{"compound": "Sc₃SiSe₂", "space_group": "P3̄m1, No. 164", "method": "r2SCAN", "G-modulus [GPa]": 52, "E-modulus [GPa]": 128}
{"compound": "TaMnCo6", "space_group": "Fm-3m", "method": "r2SCAN", "G-modulus [GPa]": 57, "E-modulus [GPa]": 156}
{"compound": "Rb3MoO4", "space_group": "P21/c", "method": "r²SCAN+U", "G-modulus [GPa]": 9, "E-modulus [GPa]": 23}
{"compound": "Li₃ScTiV₃Co₅Ge₅", "space_group": "Cm, No. 8", "method": "r²SCAN+rVV10", "G-modulus [GPa]": 100, "E-modulus [GPa]": 249}
{"compound": "AgScP₂Se₆", "space_group": "P3̄1c, No. 163", "method": "r²SCAN+rVV10", "G-modulus [GPa]": 16, "E-modulus [GPa]": 40}
{"compound": "ZnAl₅", "space_group": "P6₃/mmc, No. 194", "method": "r2SCAN", "G-modulus [GPa]": 44, "E-modulus [GPa]": 115}
{"compound": "SrInSn₄", "space_group": "Cmmm, No. 65", "method": "PBEsol", "G-modulus [GPa]": 10, "E-modulus [GPa]": 28}
{"compound": "Ag₃Au₂In", "space_group": "R32, No. 155", "method": "r2SCAN", "G-modulus [GPa]": 20, "E-modulus [GPa]": 56}
{"compound": "GeSi₂O₆", "space_group": "C2, No. 5", "method": "r2SCAN", "G-modulus [GPa]": 38, "E-modulus [GPa]": 86}
{"compound": "LaGa2AlN4", "space_group": "P3121", "method": "r2SCAN", "G-modulus [GPa]": 99, "E-modulus [GPa]": 249}
{"compound": "Ir₈ZnAl₇", "space_group": "Pm3̄m, No. 221", "method": "r2SCAN", "G-modulus [GPa]": 141, "E-modulus [GPa]": 356}
{"compound": "Mg₂Ga₂TeSeBr₄", "space_group": "R3m, No. 160", "method": "r²SCAN+rVV10", "G-modulus [GPa]": 14, "E-modulus [GPa]": 36}
{"compound": "TaWB₂", "space_group": "I4̄m2, No. 119", "method": "r2SCAN", "G-modulus [GPa]": 224, "E-modulus [GPa]": 548}
{"compound": "HfOS", "space_group": "P213", "method": "r2SCAN", "G-modulus [GPa]": 65, "E-modulus [GPa]": 170}
{"compound": "Ti3Nb3Sb2", "space_group": "R32", "method": "r²SCAN+rVV10", "G-modulus [GPa]": 50, "E-modulus [GPa]": 136}
{"compound": "Cu3TiTe3I", "space_group": "R3m", "method": "r²SCAN+rVV10", "G-modulus [GPa]": 21, "E-modulus [GPa]": 51}
{"compound": "Ge₂Te₃", "space_group": "P1, No. 1", "method": "r²SCAN+rVV10", "G-modulus [GPa]": 8, "E-modulus [GPa]": 19}
{"compound": "Ca₆CuSn₂N", "space_group": "Fm3̄m, No. 225", "method": "r2SCAN", "G-modulus [GPa]": 31, "E-modulus [GPa]": 76}
{"compound": "Hf3TiNi4Ge4", "space_group": "P-43m", "method": "r2SCAN", "G-modulus [GPa]": 93, "E-modulus [GPa]": 233}
{"compound": "As₂Te", "space_group": "P3̄m1, No. 164", "method": "r²SCAN+D4", "G-modulus [GPa]": 25, "E-modulus [GPa]": 62}
{"compound": "spinel LiTi2O4", "space_group": "Fd-3m", "method": "r2SCAN", "G-modulus [GPa]": 74, "E-modulus [GPa]": 189}
{"compound": "Zr₂Nb₃C₄O", "space_group": "R3̄m, No. 166", "method": "r2SCAN", "G-modulus [GPa]": 164, "E-modulus [GPa]": 405}
{"compound": "Zn₃In₂As₂Se₂S", "space_group": "Imm2, No. 44", "method": "r2SCAN", "G-modulus [GPa]": 30, "E-modulus [GPa]": 77}
{"compound": "Sc₅As₃Te₂", "space_group": "R3̄m, No. 166", "method": "r2SCAN", "G-modulus [GPa]": 55, "E-modulus [GPa]": 135}
{"compound": "silicon disulfide", "space_group": "P4̄m2, No. 115", "method": "r²SCAN+rVV10", "G-modulus [GPa]": 21, "E-modulus [GPa]": 53}
{"compound": "PtGaAl", "space_group": "F4̄3m, No. 216", "method": "r2SCAN", "G-modulus [GPa]": 32, "E-modulus [GPa]": 90}
{"compound": "Ga3PTe3", "space_group": "Cc", "method": "r2SCAN", "G-modulus [GPa]": 27, "E-modulus [GPa]": 66}
{"compound": "Cs₃Rb₆Tl₃Re₁₂Te₂₉Se", "space_group": "R3, No. 146", "method": "r²SCAN+rVV10", "G-modulus [GPa]": 9, "E-modulus [GPa]": 24}
{"compound": "NdCrBeB3", "space_group": "Cmmm", "method": "r2SCAN", "G-modulus [GPa]": 139, "E-modulus [GPa]": 318}
{"compound": "Ag₂ZnSiTe₄", "space_group": "I4̄, No. 82", "method": "r2SCAN", "G-modulus [GPa]": 17, "E-modulus [GPa]": 46}
{"compound": "BaPdC₂", "space_group": "P4₁, No. 76", "method": "r²SCAN+rVV10", "G-modulus [GPa]": 45, "E-modulus [GPa]": 114}
{"compound": "Al2IrO6", "space_group": "P42/mnm", "method": "r2SCAN", "G-modulus [GPa]": 129, "E-modulus [GPa]": 329}